Simulation summary

1. In₃GaN₃As [Pm]: r²SCAN+rVV10 density of states within about 0.4 eV of the Fermi energy 0.091 states/eV per atom
2. Cu₂Al₃ [C2/m]: DFT (PBEsol) minimum nearest-neighbour distance 2.548 Å
3. α-PbF2 [Pnma], (010) surface, 3.9 Å film: r2SCAN meta-GGA IP 7.16 eV
4. LiInTe₂ [I4/mcm]: PET-MAD-S 1.6 (machine-learned potential) mean atomic volume 29.6 Å^3/atom
5. rock salt MgS [Fm-3m], (001) facet, 7.8 Å thick film: HSE06@PBE computed direct band gap 4.267 eV
6. ThB₁₂ [Fm-3m], (001) facet, 3.8 Å thick film: rVV10 (remark: doubtful: it includes the strain energy of another functional's geometry) specific surface energy 3.45 J/m^2
7. SiP, two-dimensional crystal: DFT (PBE) IP 5.83 eV
8. BaAgAs [P6₃/mmc], v_Ba× defect, 24-atom supercell, elemental reference states: DFT-LDA (remark: doubtful: it includes the strain energy of another functional's geometry) E_f 4.48 eV
9. ZnSnAs₂ [P3m1], Znᵢ× defect, 36-atom host supercell: DFT (PBE) maximum atomic displacement in the host lattice 0.109 Å
10. SrCa3O4 [R-3m], (11-20) surface, 5.2 Å film: DFT (PBE) IP 3.07 eV
11. PdTe2, (10-10) film, about 11 Å thick, with Se for the outermost Te: DFT (PBE) average nearest-neighbor distance ⟨dNN⟩ 2.630 Å, vertical distance between the top and bottom atoms 8.828 Å, distance from a substituent to the closest unsubstituted atom of the slab 2.578 Å
12. CaZn₂P₂ [P-3m1], (11-20) facet, 8.0 Å thick film: r2SCAN meta-GGA specific surface energy 0.86 J/m^2
13. zinc blende CdS [F-43m], (110) facet, 12.4 Å thick film: HSE06 hybrid DFT IP 6.61 eV; vs measured: CdS (phase not stated): ionisation energy 6.7 eV (single crystal, (110) face, 1x1 surface)
14. Si₇Ge [Cm], Si_Ge× defect, Si-rich limit, 32-atom supercell: DFT (PBE) E_f 0.15 eV
15. CaYPS [Pmmm], (100) biaxial strain ε∥ = -1.6%, ordered-cell indexing: DFT (PBEsol) cell parameter a 3.900 Å, unit-cell parameter b 4.005 Å, c-axis lattice parameter 5.552 Å
16. Fe₃Sn [P6₃/mmc], (0001) facet, 8.5 Å thick film: DFT-LDA work function 4.85 eV